Computed values

r2SCAN meta-GGA run on La3CrAlS7 [P63, No. 173], As_S defect (site 1 of 3), substitution level 1/14 finished: net spin magnetic moment per cell = 7 Bohr magnetons, largest local spin magnetic moment μ_spin = 3.265 Bohr magnetons
r2SCAN meta-GGA run on rocksalt GaN [Fm-3m, No. 225], Cr_Ga defect, substitution level 1/27 finished: net spin magnetic moment per cell = 3 Bohr magnetons, largest local spin magnetic moment μ_spin = 2.651 Bohr magnetons
vdW-DF2 run on TlIn4I5 [R-3m, No. 166], neutral In_I defect (site 1 of 3), supercell of 30 atoms (remark: doubtful: the moment doesn't fit the electron count, so bands are partly filled on this k-mesh) finished: net spin magnetic moment per cell = 1.881 Bohr magnetons, largest local spin magnetic moment μ_spin = 0.501 Bohr magnetons
r2SCAN+rVV10 run on Ni2SiO4 [Fd-3m], P substituting for Si, 1 in 8 finished: net spin magnetic moment per cell = 31 Bohr magnetons, largest local spin magnetic moment μ_spin = 1.675 Bohr magnetons
r2SCAN meta-GGA run on Rb3NaMo2O8 [P-3m1, No. 164], Ta_Mo defect, substitution level 1/6 finished: net spin magnetic moment per cell = 1 Bohr magnetons, largest local spin magnetic moment μ_spin = 0.397 Bohr magnetons
DFT-LDA run on ScBi2S4Br [C2/m, No. 12], neutral S_Bi defect, supercell of 48 atoms (remark: doubtful) finished: net spin magnetic moment per cell = 0.000 Bohr magnetons, largest local spin magnetic moment μ_spin = 0.000 Bohr magnetons
AM05 run on ordered Cs1.5K0.5S [P-4m2, No. 115], Ba_Cs defect (site 2 of 3), substitution level 1/12 (remark: doubtful) finished: net spin magnetic moment per cell = 0.111 Bohr magnetons, largest local spin magnetic moment μ_spin = 0.001 Bohr magnetons
r2SCAN+D3(BJ)-ATM run on CuIn5S4Se4 [P-42m, No. 111], neutral Se_In defect (next to 4 Se), supercell of 28 atoms (remark: doubtful) finished: net spin magnetic moment per cell = 0.333 Bohr magnetons, largest local spin magnetic moment μ_spin = 0.059 Bohr magnetons
DFT (PBEsol) run on chalcopyrite AgGaSe2, Pd_Ag defect, substitution level 1/10 (remark: doubtful: the moment doesn't fit the electron count, so bands are partly filled on this k-mesh) finished: net spin magnetic moment per cell = 0.750 Bohr magnetons, largest local spin magnetic moment μ_spin = 0.314 Bohr magnetons
r2SCAN+rVV10 run on V3WAl2C2 [P3m1, No. 156], Mn_V defect (site 3 of 3), substitution level 1/12 (remark: doubtful) finished: net spin magnetic moment per cell = 2.692 Bohr magnetons
TASK run on CuBS2 [I-42d], Ru substituting for Cu, 1 in 10 finished: net spin magnetic moment per cell = 1.019 Bohr magnetons, largest local spin magnetic moment μ_spin = 0.725 Bohr magnetons
mTASK run on KAgSiF6 [P312, No. 149], Mg_Ag defect, substitution level 1/6 finished: net spin magnetic moment per cell = 1 Bohr magnetons